Calculations on Cd4HgTe2Se3 [Cm] with SevenNet-l3i5 (machine-learned potential) yield a G<sub>H</sub> of 12.46 GPa, a Hill Young's modulus E<sub>H</sub> of 33.67 GPa, a C<sub>11</sub> of 58.76 GPa, a C<sub>12</sub> of 30.03 GPa, a C<sub>13</sub> of 25.12 GPa and a C<sub>33</sub> of 61.55 GPa.